Simulation summary

Si-site Cr in alpha-quartz O2Si (total magnetic moment 1 μB for q = +1 and 2 μB for q = 0) was studied in r²SCAN (remark: such barriers missed their lab check, and real ones can be far lower), where its Marcus capture barrier (hole capture at charge 0) equals 0.01 eV.

Fe in an interstitial position adjacent to H in an interstitial position in diamond cubic Si (net magnetization 3 μB (q = +2), 2 μB (q = +1), metastable geometry for q = +2) was studied in HISS (remark: a real capture probably passes through an excited state; such barriers missed their lab check, and real ones can be far lower), where its Marcus capture barrier (hole capture at charge +1) equals 0.00 eV.

Within HSE06, H in an interstitial position adjacent to O in an interstitial position in beta-N4Si3 (net magnetization 1 μB (q = -2), 0 μB (q = -3), metastable geometry for q = -3) (remark: one charge is never the lowest (negative U); the pair isn't bound at some charges; from an extrapolated curve; such barriers missed their lab check, and real ones can be far lower) is found to have a Marcus capture barrier (electron capture at charge -2) of 0.38 eV and a Marcus capture barrier (hole capture at charge -3) of 2.10 eV.

Sn on Ga's site next to a vacancy of N in wurtzite GaN (P63mc) (net spin 0 μB at charge +2 and 1 μB at charge +1) was studied in DD-r²SCAN (remark: such barriers missed their lab check, and real ones can be far lower), where its Marcus capture barrier (electron capture at charge +2) equals 0.02 eV, its classical capture barrier from the configuration-coordinate curves (hole capture at charge +1) equals 1.44 eV and its Marcus capture barrier (hole capture at charge +1) equals 1.39 eV.

Within DD-r²SCAN, Hf-site Os in monoclinic HfO2 (P21/c, no. 14) (total magnetic moment 0 μB for q = -2 and 1 μB for q = -3) (remark: a lower electronic state was found; one charge is never the lowest (negative U); one vibration describes it poorly; the host also self-traps holes; from an extrapolated curve; such barriers missed their lab check, and real ones can be far lower) is found to have a Marcus capture barrier (hole capture at charge -3) of 0.76 eV.

Within HSE06, substitutional O in Ge-I (total magnetic moment 0 μB for q = 0 and 1 μB for q = -1) (remark: it has rearranged away from the named sites; such barriers missed their lab check, and real ones can be far lower) is found to have a Marcus capture barrier (electron capture at charge 0) of 0.28 eV and a Marcus capture barrier (hole capture at charge -1) of 0.11 eV.

Si-site Y in zinc-blende GeSi (chemically ordered alloy, total spin moment of 1 μ_B in the 0 charge state and 0 μ_B in the -1 charge state) was studied in DD-r²SCAN (remark: such barriers missed their lab check, and real ones can be far lower), where its Marcus capture barrier (hole capture at charge -1) equals 0.09 eV.

A silicon divacancy in 4H-CSi (both on k sites of Si, spin moment 2 μB in charge state 0 and 3 μB in charge state -1) was studied in HSE06 (remark: the same atoms are lower as another defect; the spin is unsure; may be a broken-symmetry spin state; such barriers missed their lab check, and real ones can be far lower), where its Marcus capture barrier (hole capture at charge -1) equals 1.11 eV.